DFT results

| Compound | Case | Theory | Remark | Result |
|---|---|---|---|---|
| bond cleavage in CH3OH* yielding CH2OH* and H* on the (211) facet of Rh after preadsorption of 1.7 C5H4Et per nm² | A = 1.78 nm² | harmonic transition-state theory on RPBE//rev-vdW-DF2 | - | log10 of the forward rate constant in s⁻¹ (200 °C) 5.4; log10 of the forward rate constant in s⁻¹ (300 °C) 6.5; log10 of the forward rate constant in s⁻¹ (400 °C) 7.3; log10 of the backward rate constant in s⁻¹ (300 °C, per site at unit coverages) 5.4 |
| the reaction CH3CH(CH3)OH* → CH3C(CH3)OH* + H* on Ru(0001) precovered with 5.9 CH3 per nm² | 1.02 nm² cell | harmonic transition-state theory on r2SCAN+rVV10//rev-vdW-DF2 | the same calculation in rev-vdW-DF2 missed its lab check on clean surfaces' barriers; may be too fast, as any rise to the separated fragments isn't counted | log10 of the forward rate constant in s⁻¹ (200 °C) -0.7; log10 of the forward rate constant in s⁻¹ (300 °C) 1.5; log10 of the forward rate constant in s⁻¹ (400 °C) 3.0; log10 of the reaction probability per collision from the gas (300 °C, if the layer doesn't block it) -9.5 |
| reaction AlCpI* → AlI* + (Cp)* on Al/Cu-terminated θ-CuAl2(101) | - | harmonic transition-state theory on optB88-vdW//rev-vdW-DF2 | the same calculation in rev-vdW-DF2 missed its lab check on barriers | log10 of the forward rate constant in s⁻¹ (200 °C) 9.5; log10 of the forward rate constant in s⁻¹ (300 °C) 10.0; log10 of the forward rate constant in s⁻¹ (400 °C) 10.4; log10 of the backward rate constant in s⁻¹ (300 °C, per site at unit coverages) 10.7 |
| elementary step SiH2Cl2* → SiHCl2* + H* on RuSi(110) (CsCl structure, Ru/Si termination) precovered with 12.3 O nm⁻² | A = 0.97 nm² | harmonic transition-state theory on rev-vdW-DF2 | this method missed its lab check on clean surfaces' barriers; the surface itself rearranges; it may split as it lands; the layer has a lower arrangement that the search missed; the search may have missed a lower arrangement of the layer; may include a further rebuilding of the surface; no saddle, and the path may rise further | log10 of the forward rate constant in s⁻¹ (200 °C) 6.7; log10 of the forward rate constant in s⁻¹ (300 °C) 7.5; log10 of the forward rate constant in s⁻¹ (400 °C) 8.1 |
| conversion of surface-bound cyclo[C(CH2O)CHCHCHCH] to cyclo[C(CHO)CHCHCHCH] by O adatoms, with OH* as co-product, on Ir(100) | - | harmonic transition-state theory on rev-vdW-DF2 | this method missed its lab check on barriers | log10 of the forward rate constant in s⁻¹ (200 °C, per site at unit coverages) 1.5; log10 of the forward rate constant in s⁻¹ (300 °C, per site at unit coverages) 3.5; log10 of the forward rate constant in s⁻¹ (400 °C, per site at unit coverages) 5.0; log10 of the backward rate constant in s⁻¹ (300 °C, per site at unit coverages) 2.1 |
| the reaction SiCl3I* → SiCl3* + I* on Si/Ti-terminated Ti5Si3(0001) | - | harmonic transition-state theory on rev-vdW-DF2 | this method missed its lab check on barriers; the program warned about an electronic state; it probably has a faster way to split | log10 of the forward rate constant in s⁻¹ (200 °C) 9.7; log10 of the forward rate constant in s⁻¹ (300 °C) 10.2; log10 of the forward rate constant in s⁻¹ (400 °C) 10.6; log10 of the backward rate constant in s⁻¹ (300 °C, per site at unit coverages) -10.9; log10 of the reaction probability per collision from the gas (300 °C) 0.0 |
| the reaction CH3OH* → CH3* + OH* on Mo(321) precovered with 1.2 PhEt per nm² | 1.67 nm² cell, PhEt: ethylbenzene | harmonic transition-state theory on optB88-vdW//rev-vdW-DF2 | the same calculation in rev-vdW-DF2 missed its lab check on clean surfaces' barriers | log10 of the forward rate constant in s⁻¹ (200 °C) 5.5; log10 of the forward rate constant in s⁻¹ (300 °C) 6.8; log10 of the forward rate constant in s⁻¹ (400 °C) 7.7; log10 of the backward rate constant in s⁻¹ (300 °C, per site at unit coverages) -14.9 |
| SiH3CH3* → SiH2CH3* + H* on Si-terminated tetragonal MoSi2(112) with 16.9 preadsorbed Si atoms/nm² | A = 1.24 nm² | harmonic transition-state theory on rev-vdW-DF2 | this method missed its lab check on clean surfaces' barriers; the surface itself rearranges; the layer rearranges into a lower form than its reference; the layer has a lower arrangement that the search missed; counts from the reactant's rearranged layer | log10 of the forward rate constant in s⁻¹ (200 °C) 8.8; log10 of the forward rate constant in s⁻¹ (300 °C) 9.3; log10 of the forward rate constant in s⁻¹ (400 °C) 9.7 |
| CHCHCCHCH2CHC(ads) → CCHCH2CHCCHC(ads) + H(ads) on the Pt(111) surface | - | harmonic transition-state theory on r2SCAN+rVV10//rev-vdW-DF2 | the same calculation in rev-vdW-DF2 missed its lab check on barriers | log10 of the forward rate constant in s⁻¹ (200 °C) 6.3; log10 of the forward rate constant in s⁻¹ (300 °C) 7.6; log10 of the forward rate constant in s⁻¹ (400 °C) 8.4; log10 of the backward rate constant in s⁻¹ (300 °C, per site at unit coverages) 6.8 |
| surface decomposition of AlH2I* to AlHI* + H* on the Al termination of NiAl(100) | - | harmonic transition-state theory on r2SCAN+rVV10//rev-vdW-DF2 | the same calculation in rev-vdW-DF2 missed its lab check on barriers | log10 of the forward rate constant in s⁻¹ (200 °C) 7.5; log10 of the forward rate constant in s⁻¹ (300 °C) 8.6; log10 of the forward rate constant in s⁻¹ (400 °C) 9.3; log10 of the backward rate constant in s⁻¹ (300 °C, per site at unit coverages) 7.6; log10 of the reaction probability per collision from the gas (300 °C) 0.0 |
| CH3C(O)CC(CH3)O* → CH3CCC(CH3)O* + O* on Al/Rh-terminated RhAl(110) with 5.9 O/nm² preadsorbed | A = 1.01 nm² | harmonic transition-state theory on r2SCAN+rVV10//rev-vdW-DF2 | the same calculation in rev-vdW-DF2 missed its lab check on clean surfaces' barriers; the surface itself rearranges | log10 of the forward rate constant in s⁻¹ (200 °C) 6.5; log10 of the forward rate constant in s⁻¹ (300 °C) 7.5; log10 of the forward rate constant in s⁻¹ (400 °C) 8.2; log10 of the backward rate constant in s⁻¹ (300 °C, per site at unit coverages) 0.2 |
| the reaction Si3H8* → SiH3SiH2* + SiH3* on Si-terminated NbSi2(10-12) precovered with 6.5 Br per nm² | 1.53 nm² cell | harmonic transition-state theory on optB88-vdW//rev-vdW-DF2 | the same calculation in rev-vdW-DF2 missed its lab check on clean surfaces' barriers; the surface itself rearranges; an adsorbed state may be short-lived; the layer rearranges into a higher form than its reference, and a lower one may exist; only an estimate, as no saddle converged | log10 of the forward rate constant in s⁻¹ (200 °C) -17.1; log10 of the forward rate constant in s⁻¹ (300 °C) -12.5; log10 of the forward rate constant in s⁻¹ (400 °C) -9.4 |
| surface reaction Al(C2H5)2(ads) + RuCl2(CO)3(ads) → Al(C2H5)2Cl(ads) + RuCl(CO)3(ads) on Al/Ru-terminated RuAl(110) | - | harmonic transition-state theory on rev-vdW-DF2 | this method missed its lab check on barriers; a much lower path may exist; only an estimate, as no saddle converged | log10 of the forward rate constant in s⁻¹ (200 °C, per site at unit coverages) -0.7; log10 of the forward rate constant in s⁻¹ (300 °C, per site at unit coverages) 1.6; log10 of the forward rate constant in s⁻¹ (400 °C, per site at unit coverages) 3.3; log10 of the backward rate constant in s⁻¹ (300 °C, per site at unit coverages) -4.8 |
| reaction H2* + I* → HI* + H* on Al-terminated D023-ZrAl3(110) | - | harmonic transition-state theory on RPBE//rev-vdW-DF2 | - | log10 of the forward rate constant in s⁻¹ (200 °C, per site at unit coverages) -6.3; log10 of the forward rate constant in s⁻¹ (300 °C, per site at unit coverages) -3.5; log10 of the forward rate constant in s⁻¹ (400 °C, per site at unit coverages) -1.5; log10 of the backward rate constant in s⁻¹ (300 °C, per site at unit coverages) 11.3 |
| dissociation step *CHNC → *CH + *CN on the (110) facet of CoSi2 terminated by both Co and Si | - | harmonic transition-state theory on RPBE//rev-vdW-DF2 | - | log10 of the forward rate constant in s⁻¹ (200 °C) 2.6; log10 of the forward rate constant in s⁻¹ (300 °C) 4.6; log10 of the forward rate constant in s⁻¹ (400 °C) 5.9; log10 of the backward rate constant in s⁻¹ (300 °C, per site at unit coverages) 2.8 |
| reaction TiBr4* → TiBr3* + Br* on Al-terminated γ-TiAl(110) precovered with 3.7 CH3CH(CH2)CH3 per nm² | A = 1.37 nm² | harmonic transition-state theory on rev-vdW-DF2 | this method missed its lab check on clean surfaces' barriers; the surface itself rearranges; the program warned about an electronic state; an adsorbed state may be short-lived; the layer rearranges into a higher form than its reference, and a lower one may exist; may include a further rebuilding of the surface; getting through the layer probably has a higher barrier; no saddle, as the path falls straight to the products; may be too fast, as any rise to the separated fragments isn't counted | log10 of the forward rate constant in s⁻¹ (200 °C) 11.0; log10 of the forward rate constant in s⁻¹ (300 °C) 11.1; log10 of the forward rate constant in s⁻¹ (400 °C) 11.1 |